We ran DFT-PBEsol on the neutral C interstitial in Al4Pd3PtCa2 (space group No. 115) (30-atom host supercell, chemical potentials taken from the elemental phases) and found that its ΔE_f is 2.2 eV.